First-principles data

When Mg<sub>2</sub>Sn<sub>2</sub>AsP<sub>3</sub> (C2) is calculated with r²SCAN, the average volume per atom is 25.6 Å³/atom. We ran HSE on CuGaGeS4 (I-4) and found that its average volume per atom is 20.4 Å³/atom.